Calculated properties

Formula & Symmetry & Functional & Result \\
\hline
Ag2ZnIn & P4/mmm & r²SCAN & absorption cross section per unit volume of a small sphere in water from 400 to 700 nm 8.4 μm²/μm³; absorption cross section per unit volume of a small sphere in water from 700 to 1350 nm 2.3 μm²/μm³ \\
TaAu5 & P-62m & r²SCAN & volume 17.3 A^3/atom \\
Zr2GeSi & P21/m & r²SCAN & Zr 4d orbital occupancy per atom 3.2; mean energy of the filled zirconium 4d states measured from the Fermi level -2.44 eV; Ge 4s orbital occupancy per atom 1.3; mean energy of the filled germanium 4s states measured from the Fermi level -9.80 eV; Ge 4p orbital occupancy per atom 2.9; mean energy of the filled germanium 4p states measured from the Fermi level -3.91 eV \\
C$_9$H$_6$N$_{12}$S$_4$Zn$_4$ & R3m, No. 160 & r²SCAN+rVV10 shifted to the HSE06 gap & n$_∞$ 1.86; high-frequency relative permittivity 3.45; index of refraction at 589 nm 1.90; long-wavelength birefringence 0.241; refractive-index anisotropy at 589 nm 0.262; constringence 29 \\
HfPd5Al & P4/mmm & r²SCAN & 5d-projected local density of states at the Fermi level per eV per hafnium atom 0.29; 4d-projected local density of states at the Fermi level per eV per palladium atom 0.054; 3p-projected local density of states at the Fermi level per eV per aluminum atom 0.20 \\
Zr$_6$ZnAl & P4/mmm, No. 123 & r²SCAN & ε$_2$ at 0.5 eV excluding the intraband (Drude) term 71; ε$_2$ at 0.75 eV excluding the intraband (Drude) term 62; ε$_2$ at 1 eV excluding the intraband (Drude) term 53; ε$_2$ at 1.25 eV excluding the intraband (Drude) term 43; ε$_2$ at 1.5 eV excluding the intraband (Drude) term 34; ε$_2$ at 2 eV excluding the intraband (Drude) term 23 \\
NaMn$_2$Cl$_5$ & Cmcm, No. 63 & r²SCAN+U+rVV10 & total magnetic moment per atom 0.00 μB/atom \\
Na$_3$Y$_3$TcO$_8$ & R$\bar{3}$m, No. 166 & r²SCAN & average Bader volume per Na atom 8.4 Å^3; average Bader volume per Y atom 12.7 Å^3; average Bader volume per Tc atom 11.3 Å^3; average Bader volume per O atom 16.8 Å^3 \\
K$_4$Ce$_3$InSe$_8$ & R$\bar{3}$m, No. 166 & r²SCAN+rVV10 & average Bader volume per K atom 21.6 Å^3; average Bader volume per Ce atom 21.2 Å^3; average Bader volume per In atom 18.6 Å^3; average Bader volume per Se atom 39.2 Å^3 \\
Sc$_3$ZrP$_4$ & Cmmm, No. 65 & r²SCAN & shear modulus 78.0 GPa; elastic modulus 190 GPa; Poisson's ratio (μ) 0.22; density 3.89 g/cm3; hydrostatic bulk modulus 113 GPa; elastic anisotropy (universal index) 0.37 \\
Hf$_5$TiFe$_6$ & Immm, No. 71 & r²SCAN & E$_f$ -0.12 eV atom⁻¹ \\
CaIr$_2$Al$_{10}$ & Cmcm, No. 63 & r²SCAN & R at λ = 450 nm 63 %; R at λ = 550 nm 61 %; R at λ = 633 nm 60 %; R at λ = 650 nm 60 % \\
C7H11N3O2S & P-1 & r²SCAN+rVV10 shifted to the HSE06 gap & n(589 nm, E nearly ⊥ ac) 1.56; refractive index at 589 nm at 38° to the c axis 1.86; principal refractive index at 589 nm (21° from a) 1.91 \\
CuTi$_2$S$_4$ & R$\bar{3}$m, No. 166 & r²SCAN & absorption cross section per unit volume of a small sphere in water from 400 to 700 nm 18 μm²/μm³; absorption cross section per unit volume of a small sphere in water from 700 to 1350 nm 5.7 μm²/μm³ \\
Pd$_4$AuB & C2/c, No. 15 & r²SCAN & ε$_2$ at 0.5 eV excluding the intraband (Drude) term 90; ε$_2$ at 0.75 eV excluding the intraband (Drude) term 38; ε$_2$ at 1 eV excluding the intraband (Drude) term 28; ε$_2$ at 1.25 eV excluding the intraband (Drude) term 25; ε$_2$ at 1.5 eV excluding the intraband (Drude) term 22; ε$_2$ at 2 eV excluding the intraband (Drude) term 17 \\
Fr$_2$AgScCl$_6$ & Fm$\bar{3}$m, No. 225 & r²SCAN+rVV10 shifted to the HSE06 gap & n$_∞$ 1.82; high-frequency relative permittivity 3.30; index of refraction at 589 nm 1.85; constringence 35; E$_{onset}$ (direct absorption, α = 1/μm) 4.95 eV; calculated absorption onset energy minus bandgap 0.04 eV \\